{"formula": "Mg2SbBr", "sg": "No. 160", "xc": "DFT (LDA)", "formation enthalpy [eV atom⁻¹]": -0.66}
{"formula": "ordered MgS0.8Se0.2", "sg": "No. 160", "xc": "MACE-MPA-0 (machine-learned potential)", "wavenumber of the lowest-lying optical phonon at the Brillouin zone centre (negative if imaginary) [cm^-1]": 41.51}